a-Al$_{2}$O$_{3}$ (7.2 OH/nm²), reaction O-H* + MoO2Cl2 → O-MoO2Cl* + HCl at a full inhibitor layer of butyl(dimethylamino)dimethylsilane (bound by SiMe2(nBu)(NMe2) + H* → SiC6H15* + C2H7N; 2.7 per nm²), less one molecule per cell,, 10 Pa gas pressure, 1.11 nm² cell
functional: transition-state theory on ωB97M-V//r²SCAN+rVV10
remark: not checked against measurements; one patch of a glass that a learned potential made; the reference layer relaxed to a lower form; the slab has a lower form; with estimated vibrations
Arrhenius activation energy of the reaction from the adsorbed state (400 °C): 0.91 eV
log10 of the rate constant of the reaction from the adsorbed state in s⁻¹ (400 °C): 6.4
log10 of the reverse rate constant in s⁻¹ (400 °C): 9.1
log10 of the reaction probability per collision (400 °C): -4.0

Ru(0001) (clean surface), reaction Ru(EtCp)(dmpd) → C14H19Ru* + H* (by C-H scission; Ru(EtCp)(dmpd) = (2,4-dimethylpentadienyl)(ethylcyclopentadienyl)ruthenium) at a full inhibitor layer of trimethoxy(propyl)silane (bound by Si(nPr)(OMe)3 → SiC6H15O3* + ½ H2; 1.9 per nm²), less one molecule per cell,, 10 Pa gas pressure, 1.57 nm² cell
functional: transition-state theory on r²SCAN+rVV10
remark: not checked against measurements; with estimated vibrations
Arrhenius activation energy of the reaction from the adsorbed state (250 °C): 0.21 eV
log10 of the prefactor of the reaction from the adsorbed state in s⁻¹ (250 °C): 13.1
log10 of the rate constant of the reaction from the adsorbed state in s⁻¹ (250 °C): 11.1
log10 of the reverse rate constant in s⁻¹ (250 °C): 6.5
log10 of the reaction probability per collision (250 °C): 0.0

TiN(111) surface with a full O monolayer at bulk-continuation N sites, one in three O present as O-H, reaction O-H* + WF6 → O-WF5* + HF, 10 Pa gas pressure, 0.93 nm² cell
functional: transition-state theory on r²SCAN+rVV10
remark: this method missed its lab check on sticking probabilities; crowded by its periodic images; the adsorbed molecule is an ion
Arrhenius activation energy of the reaction from the adsorbed state (250 °C): 0.60 eV
log10 of the prefactor of the reaction from the adsorbed state in s⁻¹ (250 °C): 11.6
log10 of the rate constant of the reaction from the adsorbed state in s⁻¹ (250 °C): 5.9

a-SiO$_{2}$ (4.1 OH/nm²), reaction C4H12NSi* + H2 → C4H13NSi + H* at a full inhibitor layer of bis(dimethylamino)dimethylsilane (bound by SiMe2(NMe2)2 + H* → SiC4H12N* + C2H7N; 2.1 per nm²), 10 Pa gas pressure, 1.45 nm² cell
functional: transition-state theory on ωB97M-V//r²SCAN+rVV10
remark: r2SCAN+rVV10 missed its lab check on layers' densities and losses; one patch of a glass that a learned potential made; the slab has a lower form
Arrhenius activation energy of the reaction from the adsorbed state (250 °C): 2.73 eV
log10 of the rate constant of the reaction from the adsorbed state in s⁻¹ (250 °C): -15.0
log10 of the reverse rate constant in s⁻¹ (250 °C): -3.1
Arrhenius activation energy of desorption of the gaseous product (250 °C): 0.59 eV
log10 of the rate constant of desorption of the gaseous product in s⁻¹ (250 °C): 11.4
log10 of the reaction probability per collision (250 °C): -28.5

W(110) (clean surface), reaction MoCl5 → MoCl4* + Cl* at a full inhibitor layer of 1,2,4-triazole (bound by triazole → C2H3N3*; 2.7 per nm²), less one molecule per cell,, 10 Pa gas pressure, 1.48 nm² cell
functional: transition-state theory on optB88-vdW//r²SCAN+rVV10
remark: not checked against measurements; with estimated vibrations
Arrhenius activation energy of the reaction from the adsorbed state (400 °C): 0.24 eV
log10 of the rate constant of the reaction from the adsorbed state in s⁻¹ (400 °C): 11.4
log10 of the reverse rate constant in s⁻¹ (400 °C): 11.9
log10 of the forward rate per site in s⁻¹, ignoring the reverse reaction (400 °C): 4.1

Cu(111) (clean surface), reaction [C6H12S]H* + RuO4 → [C6H12S]ORuO2(OH)* at a full inhibitor layer of hexanethiol (bound by HexSH → C6H13S* + ½ H2; 6.1 per nm²), 10 Pa gas pressure, 1.48 nm² cell
functional: transition-state theory on optB88-vdW//r²SCAN+rVV10
remark: not checked against measurements; from a constrained structure, not a true saddle; the top may be a constrained point on the way into the layer; with estimated vibrations
Arrhenius activation energy of the reaction from the adsorbed state (250 °C): 1.82 eV
log10 of the rate constant of the reaction from the adsorbed state in s⁻¹ (250 °C): -5.4
log10 of the reaction probability per collision (250 °C): -14.4

a-HfO$_{2}$ (6.7 OH/nm²), reaction Hf(NMe2)4 → HfC8H24N4(H)* (in which the surface's O-H bond parts, with what it took from the surface in brackets; Hf(NMe2)4 = tetrakis(dimethylamido)hafnium) at a full inhibitor layer of trimethoxy(phenyl)silane (bound by SiPh(OMe)3 + H* → SiC8H11O2* + CH4O; 2.5 per nm²), 10 Pa gas pressure, 1.19 nm² cell
functional: transition-state theory on r²SCAN+rVV10
remark: not checked against measurements; a surface atom is drawn up, over an unknown barrier; an unconfirmed saddle; one patch of a glass that a learned potential made; with estimated vibrations
Arrhenius activation energy of the reaction from the adsorbed state (250 °C): 1.62 eV
log10 of the prefactor of the reaction from the adsorbed state in s⁻¹ (250 °C): 9.9
log10 of the rate constant of the reaction from the adsorbed state in s⁻¹ (250 °C): -5.7
log10 of the forward rate per site in s⁻¹, ignoring the reverse reaction (250 °C): -15.9

amorphous WO$_{3}$ with 4.1 OH/nm² (model of the native oxide on W), reaction C3H9Si* + H2 → C3H10Si + H* at a full inhibitor layer of (dimethylamino)trimethylsilane (bound by SiMe3(NMe2) + H* → SiC3H9* + C2H7N; 2.7 per nm²), 10 Pa gas pressure, 1.46 nm² cell
functional: transition-state theory on HSE06-D3(BJ)//r²SCAN+rVV10
remark: r2SCAN+rVV10 missed its lab check on layers' densities and losses; a higher saddle may lie on the way; one patch of a glass that a learned potential made
Arrhenius activation energy of the reaction from the adsorbed state (250 °C): 2.32 eV
log10 of the rate constant of the reaction from the adsorbed state in s⁻¹ (250 °C): -11.3
log10 of the reverse rate constant in s⁻¹ (250 °C): 1.7
log10 of the reaction probability per collision (250 °C): -24.1

Cu$_{2}$O(100) with 5.6×10¹⁴ cm⁻² bridging OH (copper native oxide model), reaction O-H* + AlMe3 → O-AlMe2* + CH4 (AlMe3 = trimethylaluminium), 10 Pa gas pressure, 1.43 nm² cell
functional: transition-state theory on rev-vdW-DF2//r²SCAN+rVV10
remark: this method missed its lab check on sticking probabilities
Arrhenius activation energy of the reaction from the adsorbed state (250 °C): 0.37 eV
log10 of the rate constant of the reaction from the adsorbed state in s⁻¹ (250 °C): 9.2
log10 of the reverse rate constant in s⁻¹ (250 °C): -1.7
log10 of the reaction probability per collision (250 °C): 0.0

amorphous Si3N4 with 4.3 NH2 and 4.3 NH per nm², reaction N-H* + MoCl5 → N-MoCl4* + HCl at a full inhibitor layer of methanesulfonic acid (bound by MeSO3H + NH2* → CH3SO3* + NH3; 3.4 per nm²), less one molecule per cell,, 1.16 nm² cell, gas at 10 Pa
functional: transition-state theory on optB88-vdW//r²SCAN+rVV10
remark: not checked against measurements; its edge-sharing tetrahedra may be unusually reactive; one patch of a glass that a learned potential made; the slab has a lower form; with estimated vibrations
Arrhenius activation energy of the reaction from the adsorbed state (400 °C): 0.77 eV
log10 of the rate constant of the reaction from the adsorbed state in s⁻¹ (400 °C): 7.4
log10 of the reverse rate constant in s⁻¹ (400 °C): 10.2
Arrhenius activation energy of desorption of the gaseous product (400 °C): 0.94 eV
log10 of the rate constant of desorption of the gaseous product in s⁻¹ (400 °C): 9.0
log10 of the reaction probability per collision (400 °C): -4.0

Si(100)-(2×1), with one H on each dimer atom, reaction Si-H* + Mo(NMe2)4 → Si-Mo(NMe2)3* + HNMe2 (Mo(NMe2)4 = tetrakis(dimethylamido)molybdenum), 1.18 nm² cell, gas at 10 Pa
functional: transition-state theory on optB88-vdW//r²SCAN+rVV10
remark: r2SCAN+rVV10 missed its lab check on sticking probabilities; a higher saddle may lie on the way; an electron probably moves on adsorption
Arrhenius activation energy of the reaction from the adsorbed state (250 °C): 0.75 eV
log10 of the rate constant of the reaction from the adsorbed state in s⁻¹ (250 °C): 6.1

amorphous MoO$_{3}$ with an OH density of 4.1 nm⁻², as a model of native Mo oxide, reaction O-H* + MoO2Cl2 → O-MoO2Cl* + HCl at a full inhibitor layer of aniline (bound by aniline + OH* → C6H6N* + H2O; 2.7 per nm²), 10 Pa gas pressure, 1.46 nm² cell
functional: transition-state theory on r²SCAN+rVV10
remark: not checked against measurements; from a constrained structure, not a true saddle; one patch of a glass that a learned potential made; with estimated vibrations
Arrhenius activation energy of the reaction from the adsorbed state (400 °C): 0.88 eV
log10 of the prefactor of the reaction from the adsorbed state in s⁻¹ (400 °C): 13.2
log10 of the rate constant of the reaction from the adsorbed state in s⁻¹ (400 °C): 6.7
log10 of the reverse rate constant in s⁻¹ (400 °C): 8.9
log10 of the reaction probability per collision (400 °C): -5.4

hydroxylated monoclinic ZrO2(-111), with 4.5 bridging OH per nm², reaction [C4H9O]* + Ru(tmm)(CO)3 → [C4H9O]Ru(tmm)(CO)2* + CO (Ru(tmm)(CO)3 = tricarbonyl(trimethylenemethane)ruthenium) at a full inhibitor layer of butanal (bound by butanal + H* → C4H9O*; 3.0 per nm²), 1.33 nm² cell, gas at 10 Pa
functional: transition-state theory on HSE06-D3(BJ)//r²SCAN+rVV10
remark: not checked against measurements; an unconfirmed saddle; with estimated vibrations
Arrhenius activation energy of the reaction from the adsorbed state (250 °C): 2.15 eV
log10 of the rate constant of the reaction from the adsorbed state in s⁻¹ (250 °C): -7.5
log10 of the reverse rate constant in s⁻¹ (250 °C): 12.7
log10 of the reaction probability per collision (250 °C): -20.2

a-TiO$_{2}$ (4.1 OH/nm²), reaction O-H* + TiCl4 → O-TiCl3* + HCl at a full inhibitor layer of acetic acid (bound by AcOH + OH* → C2H3O2* + H2O; 4.1 per nm²), less one molecule per cell,, 10 Pa gas pressure, 1.46 nm² cell
functional: transition-state theory on ωB97M-V//r²SCAN+rVV10
remark: not checked against measurements; one patch of a glass that a learned potential made; with estimated vibrations
Arrhenius activation energy of the reaction from the adsorbed state (250 °C): 0.45 eV
log10 of the rate constant of the reaction from the adsorbed state in s⁻¹ (250 °C): 8.7
log10 of the reverse rate constant in s⁻¹ (250 °C): 7.6
Arrhenius activation energy of desorption of the gaseous product (250 °C): 0.23 eV
log10 of the rate constant of desorption of the gaseous product in s⁻¹ (250 °C): 13.0
log10 of the reaction probability per collision (250 °C): -0.9

AlN(0001) with 3/4 ML NH$_{2}$ and 1/4 ML NH$_{3}$ on the top-layer Al atoms, reaction NH2* + EtOH → OEt* + NH3 (EtOH = ethanol), 10 Pa gas pressure, 1.00 nm² cell
functional: transition-state theory on optB88-vdW//r²SCAN+rVV10
remark: r2SCAN+rVV10 missed its lab check on sticking probabilities; an unconfirmed saddle; the polar slab has an unscreened field; with estimated vibrations
Arrhenius activation energy of the reaction from the adsorbed state (250 °C): 2.96 eV
log10 of the rate constant of the reaction from the adsorbed state in s⁻¹ (250 °C): -15.6
log10 of the reaction probability per collision (250 °C): -30.7

amorphous Ta2O5 with 4.7 OH per nm², reaction [C4H9O3P]H* + Ru(EtCp)2 → [C4H9O3P]Ru(EtCp)* + EtCpH (Ru(EtCp)2 = bis(ethylcyclopentadienyl)ruthenium) at a full inhibitor layer of butylphosphonic acid (bound by BuPO3H2 + OH* → PC4H10O3* + H2O; 4.7 per nm²), 1.27 nm² cell, gas at 10 Pa
functional: transition-state theory on rev-vdW-DF2//r²SCAN+rVV10
remark: not checked against measurements; from a constrained structure, not a true saddle; one patch of a glass that a learned potential made; the slab has a lower form; with estimated vibrations
Arrhenius activation energy of the reaction from the adsorbed state (250 °C): 6.08 eV
log10 of the rate constant of the reaction from the adsorbed state in s⁻¹ (250 °C): -46.5
log10 of the reaction probability per collision (250 °C): -59.9